First-principles data

Task: estimate the LAK on r2SCAN geometries result for an O atom (bonded to 2 In, 1 Ga and 1 Zn; 2.85 Å from the defect) at interstitial H (charge +1; as a hydroxyl; nearest metals Zn at 2.2 Å, Ga at 2.4 Å, In at 2.7 Å, Ga at 2.8 Å and In at 2.9 Å) in amorphous InGaZnO$_4$ (a-InGaZnO$_4$) (remark: such values missed their lab check; a learned potential made the glass).
Answer: C_Q(¹⁷O) -1.55 MHz

Q: What does ωB97M-V/SMD//B3LYP-D4 give for the aqueous cleavage of the In-O bond of In(OH)2(H2O)-OGa(OH)2(H2O) (a cluster model of an oxide of In, Ga, Zn or Sn, such as IGZO or ITO) by HF2⁻ (plus 3 explicit H2O, etchant conc. 1 M, route beginning with attachment of the incoming group to the metal) (remark: this method missed its lab check; includes the metal's uptake of water; the metal may hold too few waters; forms with a further bridge, which can be much lower, were left out)?
A: The complexation free energy at 25 °C (reactant complex minus separated reactants) is -55.6 kJ/mol, the ΔG(TS1) vs. separated reactants (In-F forms, In-O breaks, 25 °C) is -28.3 kJ/mol, the free-energy difference at 25 °C (first intermediate, with the bond intact and a non-water entering group attached to the metal, minus separated reactants) is -71.8 kJ/mol, the ΔG(separated reactants → transition state 2) for forming the In–F bond at 25 °C is -38.9 kJ/mol, the ΔG of the second intermediate vs. separated reactants (bond intact, new ligand other than H2O on the metal, 25 °C) is -80.5 kJ/mol and the relative Gibbs energy of TS3 (In-O scission, 25 °C, separated reactants = 0) is -36.5 kJ/mol.

Q: What does HSE06 give for Ca on Ga's site in β-Ga2O3 (C2/m) (on the 4i site with 6 O neighbours at a mean 2.00 Å) (remark: a lower state may be missing; the host's gap may be too narrow; not checked against measurements)?
A: The ε(0/−1) − E$_v$ is 0.73 eV and the E$_c$ − ε(0/−1) is 3.49 eV.

Q: What does r²SCAN give for germanium diffusion by exchange with a vacancy in tetragonal titanium trialuminide (TiAl$_3$) (I4/mmm, #139) (substituting for Al, as a complex with a vacant Al site) (remark: not checked against measurements; an upper bound; activation energies built on it missed their lab check)?
A: The migration barrier within the (001) plane is 1.11 eV, the upper bound on the 3D migration barrier is 1.41 eV and the peak energy of the highest impurity–vacancy exchange step, measured from the most strongly bound impurity–vacancy pair is 0.90 eV.

Task: estimate the r2SCAN+rVV10 result for one ruthenium atom on an unsupported, defect-free monolayer of 1T-TiS$_2$ (transition state for permeation through the layer).
Answer: deformation energy, E$_{def}$, of the 2D sheet 3.95 eV

Q: What does HSE06 give for monoclinic Hf2 Ni1 P1 (P2$_1$/m, #11) (relaxed using the r2SCAN functional, b the shortest axis and c the longest)?
A: The average Fermi velocity is 4.93 ×10⁵ m/s.

Q: What does PBEsol ΔSCF on r2SCAN+rVV10 geometries give for an O atom (bonded to H and C, and to Mg of the surface; donating an H bond to O) of intact adsorbed MeOH on clean (100)-oriented MgO surface (surface concentration Γ = 0.71 nm⁻²) (remark: not checked against measurements)?
A: The O 1s core-level shift relative to O bonded to H and C in gas-phase methanol is -1.68 eV.

Task: estimate the r2SCAN + SOC result for tetragonal O4 Pd2 Y1 (I4$_1$/a, #88) (r2SCAN-relaxed structure).
Answer: average Fermi velocity 3.98 ×10⁵ m/s

Task: estimate the transition-state theory on HSE06-D3(BJ)//r2SCAN+rVV10 result for the reaction [C2H2N3]H* + MoCl5 → [C2H2N3]MoCl4* + HCl at a full inhibitor layer of 1,2,4-triazole (bound by triazole + OH* → C2H2N3* + H2O; 2.7 per nm²), less one molecule per cell, on amorphous Al$_2$O$_3$ film surface with an areal OH density of 7.2/nm² (surface cell area 1.11 nm², p = 10 Pa) (remark: not checked against measurements; an unconfirmed saddle; one patch of a glass that a learned potential made; the slab has a lower form; with estimated vibrations).
Answer: log10 of the net rate per site in s⁻¹ at 250 °C, for this reaction in the absence of competing ones -18.6, log10 of the net rate per site in s⁻¹ at 400 °C, for this reaction in the absence of competing ones -11.9 and log10 of the net rate per site in s⁻¹ at 550 °C, for this reaction in the absence of competing ones -9.7

Q: What does RPBE//rev-vdW-DF2 give for RuH$_2$(PF$_3$)$_3$(a) → RuH$_2$(PF$_3$)$_2$(a) + PF$_3$(a) at the Al-terminated RuAl(100) surface (remark: this method puts whole depositions too far uphill; an adsorbate has partly split)?
A: The ΔE of reaction with adsorbates at infinite separation is -2.44 eV.

Task: estimate the RPBE-D3//r2SCAN+rVV10 result for H2S adsorbed on fluorinated monoclinic ZrO2(001), with 7.5 bridging F per nm² (coverage 0.93 per nm², intact) (remark: not checked against measurements).
Answer: adsorption energy (negative if bound) -0.68 eV

Q: What does PBE0-D3(BJ)//ωB97X-D3(BJ) give for an intermediate minimum on the potential energy surface for the gas-phase ligand exchange RhCl(CO)$_2$ + BH$_3$ → RhH(CO)$_2$ + BH$_2$Cl (total spin 0, having both the existing and the new bonds) (remark: not checked against measurements)?
A: The enthalpy relative to the separated reactants at 298 K is -185.1 kJ/mol.

Q: What does ωB97X-D3(BJ) give for the gas-phase abstraction Co(tmeda)Cl2 + CH3 → Co(tmeda)Cl + CH3Cl (tmeda: tetramethylethylenediamine)?
A: The entropy of activation along the spin-triplet route from free reactants at 298 K (1 bar standard state) is -159.8 J/(mol K) and the ΔZPE‡ relative to separated reactants (triplet path) is 14.1 kJ/mol.

Task: estimate the RPBE + dilute-defect thermodynamics result for tetragonal vanadium trialuminide (Al$_3$V) (I4/mmm, #139) (off-stoichiometric, +0.2 at.% V, Strukturbericht D0_22) (remark: the same calculation in r2SCAN missed its lab check on diffusion in compounds; a lower path may exist).
Answer: effective activation energy of Al interstitial diffusion along the c axis at 300 °C (formation + migration) 6.04 eV and effective activation energy of V interstitial diffusion along the c axis at 300 °C (formation + migration) 5.71 eV

Task: estimate the DD-PBE0 on HSE06 geometries result for a defect pair of a hydrogen interstitial defect and a hydrogen interstitial defect in monoclinic hafnium oxide (P2$_1$/c, #14) (charge +1, spin 1/2, about C1 symmetry, nucleus: Hf with 7 O at 2.10 to 2.23 Å and 1 H at 2.37 Å, with the most spin) (remark: hardly checked against measurements for such a metal; this charge is never the stable one; the orbital term is left out, and may be large; the isotropic part lacks core polarization).
Answer: ¹⁷⁷Hf isotropic hyperfine parameter a$_{iso}$ -15.5 MHz and b(¹⁷⁷Hf) in A∥ = a + 2b 7.43 MHz

Q: What does B2GP-PLYP-D3(BJ)//ωB97X-D3(BJ) give for electron-impact ion-pair formation from gas-phase InF$_2$(NH$_2$) producing InF$_2$⁻ and NH$_2$⁺ (remark: not checked against measurements)?
A: The thermochemical onset at 0 K is 10.73 eV.